Computed values

formula & symmetry & case & functional & remark & result \\
\hline
1L-antimonene/1L-GaSe & - & - & HSE06 with r2SCAN's spin-orbit shift & - & theoretical lower sheet's gap 2.98 eV; theoretical upper sheet's gap 1.47 eV \\
Dy(0001)/Dy2O3(110) & - & - & r2SCAN+rVV10 with HSE06 band edges & this method failed a lab check: a barrier's change between two metals on one substrate; 4f levels left out & electron barrier 0.793 eV; hole barrier 4.70 eV \\
Nb(110)/hexagonal Si3N4(10-10) & - & - & r2SCAN+rVV10 with HSE06 band edges & this method failed a lab check: a barrier's change between two metals on one substrate & electron barrier 3.06 eV; hole barrier 2.73 eV \\
1L-LaOBr/1L-arsenene & - & - & r2SCAN+rVV10 with HSE06 band edges & - & electron barrier from the lower sheet into the upper 1.17 eV \\
KCl(100) on CsF(100) & - & - & r2SCAN+rVV10 with HSE06 band edges & - & valence offset (film less substrate) 1.59 eV; conduction offset (film less substrate) 0.843 eV \\
TiRu(100)/ZrGeO4(001) & - & - & r2SCAN+rVV10 with HSE06 band edges & this method failed a lab check: a barrier's change between two metals on one substrate & electron barrier 0.802 eV; hole barrier 5.02 eV \\
Al0.9375In0.0625N/Ga0.375Al0.625N heterojunction grown on GaN(0001) & - & - & HSE06 + SOC & - & electron barrier from the first layer into the second -0.239 eV; theoretical first layer's gap 4.72 eV; theoretical second layer's gap 4.31 eV \\
TaMoN(001)/LaS(100) & - & - & r2SCAN+rVV10 & - & work of separation 1.09 J/m²; shortest distance across 2.59 Å; contact potential 0.768 eV \\
Bi2TeO6(010)/trigonal Si3N4(10-10) & - & - & r2SCAN+rVV10 & - & work of separation 3.81 J/m²; shortest distance across 1.62 Å; interface dipole -0.860 eV \\
Sb2S3(100) on HfGeTe4(010) & - & - & r2SCAN+rVV10 with HSE06 band edges & - & valence offset (film less substrate) -0.964 eV; conduction offset (film less substrate) 0.169 eV \\
Hf2Ti3BN4 & C2/m & (10-3) surface plane & r2SCAN meta-GGA & - & work function 2.96 eV \\
ScPd3(110)/ZnSe(110) & - & - & r2SCAN+rVV10 with HSE06 band edges & this method failed a lab check: a barrier's change between two metals on one substrate & electron barrier 1.23 eV; hole barrier 1.11 eV \\
ZnO(11-20) on CaF2(110), lattice match 3 & - & - & r2SCAN+rVV10 with HSE06 band edges & - & valence offset (film less substrate) 2.73 eV; conduction offset (film less substrate) -4.24 eV \\
Pm-3m TiRu(110) on Aea2 Si2CN4(100) & - & - & r2SCAN+rVV10 & - & shortest distance across 2.06 Å; interface dipole -0.124 eV \\
VH2(111)/Ba3GeO(010) & - & - & r2SCAN+rVV10 & this method failed a lab check: work of separation & work of separation 0.881 J/m² \\
P-62m Pd2Si(11-21) on Cmc21 Zn2PN3(100) & - & - & r2SCAN+rVV10 & - & shortest distance across 1.80 Å; interface dipole 1.18 eV \\